Computed values

Co-Rh-Bi compound CoRhBi [I4̄m2, tetragonal] by vdW-DF-cx => computed energy gap 0.0 eV
scandium indium sulfide (ScIn₃S₆) [Pmm2, orthorhombic] by r2SCAN+rVV10 => computed energy gap 1.4 eV